{"compound": "single Co adatom on Ta(110) with Ir in a quarter of its top layer", "method": "r²SCAN+rVV10", "remark": "the added element's arrangement is assumed", "dTS(ad–Ta), shortest, lowest-barrier hop [Å]": 2.41, "transition-state height above the clean surface's topmost atom, for the lowest-barrier hop [Å]": 1.91, "q_Bader at the saddle point of the easiest hop [e]": -0.35, "adatom local spin magnetic moment, magnitude, by Hirshfeld analysis at the saddle of the minimum-barrier hop [μB]": 1.87}